tetragonal CsLiMnTe₂ (cesium lithium manganese telluride) (I-4m2, #119) by DFT-HSE06 (remark: not the ground state) => magnetic moment 1.00 μB/atom
tetragonal Ba-Al-Zn compound BaAl₂Zn₂ (I4/mmm, #139) by rev-vdW-DF2 => lowest optical phonon at the zone centre (negative if imaginary) 99.80 cm⁻¹
AuSnSb (P3m1) by DFT-r2SCAN => lowest optical phonon at the zone centre (negative if imaginary) 85.15 cm⁻¹
In4S2TeSe3 (P1) by r²SCANh => calculated band gap 1.86 eV